r²SCAN predicts that BiScO3 (Pnma) has a density of 7.32 g/cc and an E_coh per atom of 5.51 eV/atom.

PBEsol predicts that Ta10NbPd (P4/mmm) has a density of 16.04 g/cc, a decomposition energy (negative if stable) of 7 meV per atom and a Fermi-level density of states of 0.97 per eV per atom.

r2SCAN+rVV10 gives Au1 Cu5 Li11 Na1 Sn6 (P3m1) a computed VBM–CBM gap of 0.00 eV.

r²SCAN predicts that the (111) facet of Ta2O5 (tantalum pentoxide) (Pm-3m) (remark: may be polar) has a surface energy per unit area of 1.04 J m-2.

HSE06 gives Cd3SiO4F2 (Cmc21) a net magnetization of 0.00 μB per atom.

r²SCAN predicts that Gd1 Hf1 Mg1 O6 Rb3 (C2) has a density of 6.31 g/cc, a decomposition energy (negative if stable) of 81 meV per atom and an E_coh per atom of 5.33 eV/atom.

r2SCAN+rVV10 predicts that LiGa2SbSe2 (P63mc) has an E_f of -0.75 eV/atom.

HSEsol predicts that Ni1 O14 Re2 Te1 Zn2 (P-31c) has a net magnetization of 0.00 μB per atom.

r²SCAN gives Ca1 Pd2 Sn1 (P63/mmc) a density of 7.47 g/cc, a decomposition energy (negative if stable) of 17 meV per atom, an E_coh per atom of 4.12 eV/atom and a Fermi-level density of states of 0.53 per eV per atom.

r²SCAN predicts that Ag2 Bi1 O4 (C2/c) has an E_f of -0.56 eV/atom.

r2SCAN+rVV10 gives Pd1 Ti6 Zn1 (Pmna) a density of 6.00 g/cc, a decomposition energy (negative if stable) of 3 meV per atom, an E_coh per atom of 4.69 eV/atom and a Fermi-level density of states of 1.00 per eV per atom.

r²SCAN gives Ba3Ru2O9 (R-3c) an equilibrium crystal shape (ECS) elongation of 1, a flatness of the Wulff construction of 1.64, a surface area fraction of the dominant form on the equilibrium crystal shape of 84 %, an area-weighted mean surface energy from the Wulff construction of 0.43 J m-2, an E_form (5 nm NP) of -1.981 eV/atom and a sphericity of the Wulff shape of 0.83.

r²SCAN predicts that the (10-11) O6 Sc2 W1 surface (P321) (remark: may be polar) has a surface energy per unit area of 1.61 J m-2.

r²SCAN gives the (210) surface of Ti4RuO10 (P42/mnm) (remark: may be polar) a surface energy per unit area of 1.11 J m-2.

the study of doping limits (r2SCAN+rVV10, against HSE06's band edges) predicts that Cs1 Cu1 Lu2 Se3 Te1 (Cmcm) has a p-type doping limit above the VBM of -0.22 eV and an n-type doping limit below the CBM of 0.84 eV.

r²SCAN predicts that Ga1 Mg1 Na1 O5 Zn2 (P21) has a volume per atom of 12.2 A^3/atom.

r²SCAN gives Al1 Li1 O6 Te1 Zn1 (Pna21) a volume per atom of 10.2 A^3/atom.

r²SCAN predicts that the (010) calcium magnesium orthosilicate olivine surface has a surface energy per unit area of 1.17 J m-2.

r²SCAN predicts that Hf2 Ni1 Ru1 Sb2 (I-42d) has a net magnetization of 0.00 μB per atom.

r²SCAN gives InAlO3 (P63mc) a volume per atom of 10.9 A^3/atom.

the study of a defect (r2SCAN, against HSE06's band edges) gives interstitial Cl in Bi2GeTeO8 (P-1) a defect formation energy at mid-gap under the most favorable growth conditions of 5.53 eV and a mid-gap formation enthalpy ΔHf of the Cl interstitial (Δμ_Cl = 0 relative to the element) of 4.33 eV.

r2SCAN+rVV10 gives the (001) facet of Sc2S3 (scandium(III) sulfide) (P21/m) an ionisation energy of 7.42 eV.

r²SCAN predicts that the (01-11) facet of AlTaO4 (aluminum tantalate) (P3121) (remark: perhaps lowered by a distortion) has a surface energy per unit area of 1.05 J m-2.

r²SCAN predicts that Al1 Ba4 Cu7 O6 Sc2 (Imm2) has a volume per atom of 16.8 A^3/atom.